| Crystal | Symmetry | Method | Result |
|---|---|---|---|
| Sr6TeSe3S2 | C2/m | r²SCAN+rVV10 | electron effective mass for density of states calculations 0.85 m_0; N_c at room temperature 2e+19 per cm³; splitting between the lowest and second-lowest conduction bands 0.61 eV; effective hole mass 0.62 m_0; hole DOS mass m_dh 0.79 m_0; N_V (300 K) 1.8e+19 per cm³ |
| KZnMnBr5 | C2/c | r²SCAN+U+rVV10 | electron effective mass for density of states calculations 0.39 m_0; N_c at room temperature 6.1e+18 per cm³; energy of the next same-spin conduction band above the lowest conduction band 0.44 eV; effective hole mass 6.6 m_0; hole DOS mass m_dh 9.0 m_0; N_V (300 K) 6.8e+20 per cm³ |
| tetragonal spinel MgMn2O4 | - | r²SCAN+U | electron effective mass for density of states calculations 2.2 m_0; N_c at room temperature 8.1e+19 per cm³; energy of the next same-spin conduction band above the lowest conduction band 0.04 eV; effective hole mass 2.5 m_0; hole DOS mass m_dh 6.1 m_0; N_V (300 K) 3.8e+20 per cm³ |
| CeCuS2 (cerium copper sulfide) | No. 14 | r2SCAN | electron effective mass for density of states calculations 4.2 m_0; N_c at room temperature 2.1e+20 per cm³; energy of the next same-spin conduction band above the lowest conduction band 0.00 eV; energy of the opposite-spin conduction band minimum above the CBM 0.24 eV; effective hole mass 9.8 m_0; hole DOS mass m_dh 4.9 m_0 |
| Ho4N2S3 | C2/m | r2SCAN | electron effective mass for density of states calculations 2.1 m_0; N_c at room temperature 7.6e+19 per cm³; splitting between the lowest and second-lowest conduction bands 1.11 eV; effective hole mass 0.73 m_0; hole DOS mass m_dh 1.0 m_0; N_V (300 K) 2.7e+19 per cm³ |
| NaAgFeBr5 (sodium silver iron bromide) | No. 15 | r²SCAN+U+rVV10 | electron effective mass for density of states calculations 8.2 m_0; N_c at room temperature 5.9e+20 per cm³; energy of the next same-spin conduction band above the lowest conduction band 0.00 eV; effective hole mass 2.6 m_0; hole DOS mass m_dh 5.1 m_0; N_V (300 K) 2.9e+20 per cm³ |
| Rb2KTlI4 (rubidium potassium thallium iodide) | No. 10 | r²SCAN+rVV10 | electron effective mass for density of states calculations 0.77 m_0; N_c at room temperature 1.7e+19 per cm³; splitting between the lowest and second-lowest conduction bands 0.62 eV; effective hole mass 3.8 m_0; hole DOS mass m_dh 6.3 m_0; N_V (300 K) 3.9e+20 per cm³ |
| Rb3Ba2RhO6 (rubidium barium rhodium oxide) | No. 12 | r2SCAN | electron effective mass for density of states calculations 3.4 m_0; N_c at room temperature 1.6e+20 per cm³; energy of the next same-spin conduction band above the lowest conduction band 0.03 eV; energy of the opposite-spin conduction band minimum above the CBM 1.58 eV; effective hole mass 7.8 m_0; hole DOS mass m_dh 6.9 m_0 |
| ErCuW2O8 (erbium copper tungsten oxide) | No. 2 | r2SCAN | electron effective mass for density of states calculations 3.2 m_0; N_c at room temperature 1.4e+20 per cm³; splitting between the lowest and second-lowest conduction bands 0.48 eV; effective hole mass 3.7 m_0; hole DOS mass m_dh 3.4 m_0; N_V (300 K) 1.6e+20 per cm³ |
| Hg3MnTe4 (mercury manganese telluride) | No. 215 | r²SCAN+rVV10 | electron effective mass for density of states calculations 0.056 m_0; N_c at room temperature 3.3e+17 per cm³; energy of the next same-spin conduction band above the lowest conduction band 0.75 eV; effective hole mass 0.66 m_0; hole DOS mass m_dh 1.6 m_0; N_V (300 K) 5.1e+19 per cm³ |
| F6 Mg1 O2 V2 | No. 5 | r²SCAN+U | electron effective mass for density of states calculations 5.5 m_0; N_c at room temperature 3.3e+20 per cm³; energy of the next same-spin conduction band above the lowest conduction band 0.41 eV; energy of the opposite-spin conduction band minimum above the CBM 0.88 eV; effective hole mass 16 m_0; hole DOS mass m_dh 9.8 m_0 |
| C16H12Cl3NO3 | No. 2 | r²SCAN+rVV10 | electron effective mass for density of states calculations 16 m_0; N_c at room temperature 1.6e+21 per cm³; splitting between the lowest and second-lowest conduction bands 0.13 eV; effective hole mass 3.8 m_0; hole DOS mass m_dh 5.8 m_0; N_V (300 K) 3.5e+20 per cm³ |
| ZnUF6 (zinc uranium fluoride) | No. 12 | r²SCAN+U | electron effective mass for density of states calculations 4.4 m_0; N_c at room temperature 2.3e+20 per cm³; energy of the next same-spin conduction band above the lowest conduction band 0.07 eV; energy of the opposite-spin conduction band minimum above the CBM 0.77 eV; hole DOS mass m_dh 25 m_0; N_V (300 K) 3.1e+21 per cm³ |
| YAgO2 (yttrium silver oxide) | No. 166 | r2SCAN | electron effective mass for density of states calculations 0.70 m_0; N_c at room temperature 1.5e+19 per cm³; splitting between the lowest and second-lowest conduction bands 3.14 eV; effective hole mass 1.6 m_0; hole DOS mass m_dh 9.0 m_0; N_V (300 K) 6.7e+20 per cm³ |
| Ba3MnHf2O9 (barium manganese hafnium oxide) | No. 164 | r²SCAN+U | electron effective mass for density of states calculations 11 m_0; N_c at room temperature 9.5e+20 per cm³; energy of the next same-spin conduction band above the lowest conduction band 0.00 eV; effective hole mass 2.3 m_0; hole DOS mass m_dh 6.4 m_0; N_V (300 K) 4.1e+20 per cm³ |
| EuInBr3 (europium indium bromide) | No. 63 | r²SCAN+rVV10 | electron effective mass for density of states calculations 0.29 m_0; N_c at room temperature 3.9e+18 per cm³; energy of the next same-spin conduction band above the lowest conduction band 0.64 eV; energy of the opposite-spin conduction band minimum above the CBM 0.17 eV; effective hole mass 30 m_0; hole DOS mass m_dh 25 m_0 |
| Sr5RhCl5 (strontium rhodium chloride) | No. 12 | r²SCAN+rVV10 | electron effective mass for density of states calculations 2.4 m_0; N_c at room temperature 9.3e+19 per cm³; energy of the next same-spin conduction band above the lowest conduction band 0.14 eV; effective hole mass 0.95 m_0; hole DOS mass m_dh 1.4 m_0; N_V (300 K) 4.4e+19 per cm³ |
| Ba2 Mn2 O1 Sb2 | No. 194 | r²SCAN+rVV10 | electron effective mass for density of states calculations 1.0 m_0; N_c at room temperature 2.6e+19 per cm³; energy of the next same-spin conduction band above the lowest conduction band 0.00 eV; effective hole mass 0.92 m_0; hole DOS mass m_dh 1.9 m_0; N_V (300 K) 6.4e+19 per cm³ |
| Li3AgZr2S6 (lithium silver zirconium sulfide) | No. 12 | r2SCAN | electron effective mass for density of states calculations 1.5 m_0; N_c at room temperature 4.6e+19 per cm³; splitting between the lowest and second-lowest conduction bands 0.34 eV; effective hole mass 0.86 m_0; hole DOS mass m_dh 2.0 m_0; N_V (300 K) 7.2e+19 per cm³ |
| Mg3MnO4 (magnesium manganese oxide) | No. 221 | r²SCAN+U | electron effective mass for density of states calculations 0.35 m_0; N_c at room temperature 5.2e+18 per cm³; energy of the next same-spin conduction band above the lowest conduction band 1.67 eV; effective hole mass 3.8 m_0; hole DOS mass m_dh 20 m_0; N_V (300 K) 2.2e+21 per cm³ |
| Cl8 Cs1 H2 U1 | No. 2 | r²SCAN+rVV10 | electron effective mass for density of states calculations 8.0 m_0; N_c at room temperature 5.7e+20 per cm³; energy of the next same-spin conduction band above the lowest conduction band 0.01 eV; energy of the opposite-spin conduction band minimum above the CBM 0.26 eV; hole DOS mass m_dh 22 m_0; N_V (300 K) 2.7e+21 per cm³ |
| Ge2 Na2 S6 Zn1 | No. 9 | r2SCAN | electron effective mass for density of states calculations 1.3 m_0; N_c at room temperature 3.8e+19 per cm³; splitting between the lowest and second-lowest conduction bands 0.00 eV; effective hole mass 2.0 m_0; hole DOS mass m_dh 1.8 m_0; N_V (300 K) 6.3e+19 per cm³ |
| Ba7Fe6S14 (barium iron sulfide) | No. 15 | r²SCAN+rVV10 | electron effective mass for density of states calculations 7.0 m_0; N_c at room temperature 4.6e+20 per cm³; energy of the next same-spin conduction band above the lowest conduction band 0.02 eV; hole DOS mass m_dh 11 m_0; N_V (300 K) 8.7e+20 per cm³; energy separation to the next valence band of the same spin 0.01 eV |
| NbPtGa | F-43m | r2SCAN | electron effective mass for density of states calculations 0.52 m_0; N_c at room temperature 9.4e+18 per cm³; splitting between the lowest and second-lowest conduction bands 0.43 eV; effective hole mass 0.32 m_0; hole DOS mass m_dh 4.1 m_0; N_V (300 K) 2.1e+20 per cm³ |
| Y2CuB4O10 | P21/c | r2SCAN | electron effective mass for density of states calculations 10 m_0; N_c at room temperature 8.5e+20 per cm³; energy of the next same-spin conduction band above the lowest conduction band 0.00 eV; energy of the opposite-spin conduction band minimum above the CBM 3.50 eV; effective hole mass 37 m_0; hole DOS mass m_dh 14 m_0 |
| RaBi2O6 (radium bismuth oxide) | No. 162 | r2SCAN | electron effective mass for density of states calculations 0.43 m_0; N_c at room temperature 7e+18 per cm³; splitting between the lowest and second-lowest conduction bands 2.09 eV; effective hole mass 3.1 m_0; hole DOS mass m_dh 11 m_0; N_V (300 K) 9.5e+20 per cm³ |
| K2 S2 Se1 V1 | No. 2 | r²SCAN+rVV10 | electron effective mass for density of states calculations 2.4 m_0; N_c at room temperature 9.6e+19 per cm³; splitting between the lowest and second-lowest conduction bands 0.47 eV; effective hole mass 4.4 m_0; hole DOS mass m_dh 8.4 m_0; N_V (300 K) 6.1e+20 per cm³ |
| Br6 I1 Ta3 Te1 | No. 156 | r²SCAN+rVV10 | electron effective mass for density of states calculations 5.5 m_0; N_c at room temperature 3.2e+20 per cm³; splitting between the lowest and second-lowest conduction bands 0.89 eV; effective hole mass 6.7 m_0; hole DOS mass m_dh 10 m_0; N_V (300 K) 8.2e+20 per cm³ |
| K3Ca2PuO6 | C2/m | r2SCAN | electron effective mass for density of states calculations 29 m_0; N_c at room temperature 4e+21 per cm³; energy of the next same-spin conduction band above the lowest conduction band 0.37 eV; effective hole mass 17 m_0; hole DOS mass m_dh 16 m_0; N_V (300 K) 1.6e+21 per cm³ |
| Rb2Ni3S4 (rubidium nickel sulfide) | No. 194 | r2SCAN | electron effective mass for density of states calculations 5.5 m_0; N_c at room temperature 3.2e+20 per cm³; splitting between the lowest and second-lowest conduction bands 0.03 eV; effective hole mass 2.6 m_0; hole DOS mass m_dh 6.9 m_0; N_V (300 K) 4.6e+20 per cm³ |
| Pb3Se2I2 | C2/m | r²SCAN+rVV10 | electron effective mass for density of states calculations 0.55 m_0; N_c at room temperature 1e+19 per cm³; splitting between the lowest and second-lowest conduction bands 0.53 eV; effective hole mass 0.43 m_0; hole DOS mass m_dh 0.81 m_0; N_V (300 K) 1.8e+19 per cm³ |
| C15H8O4 | No. 2 | r²SCAN+rVV10 | electron effective mass for density of states calculations 3.0 m_0; N_c at room temperature 1.3e+20 per cm³; splitting between the lowest and second-lowest conduction bands 0.64 eV; effective hole mass 9.3 m_0; hole DOS mass m_dh 5.9 m_0; N_V (300 K) 3.6e+20 per cm³ |